{"formula": "Ag2AuSn2", "sg": "P3m1, trigonal", "case": "at p = 3 GPa", "xc": "PET-OMat-S (machine-learned potential)", "remark": "doubtful: the cells may differ in a second way, such as a distortion that only some of them made, so their differences needn't come from the stated change", "min. optical phonon freq. at Γ (imag. as negative) [cm⁻¹]": 25.15}
{"formula": "ordered Mg0.25Cd0.75S", "sg": "P3m1, trigonal", "case": "ε_[0001] = -1.5%, uniaxial", "xc": "DFT-r2SCAN", "min. optical phonon freq. at Γ (imag. as negative) [cm⁻¹]": 35.75, "orientationally averaged electronic relative permittivity εr,∞": 4.934, "n∞ (orientational average)": 2.221, "double refraction (ne − no)": -0.006}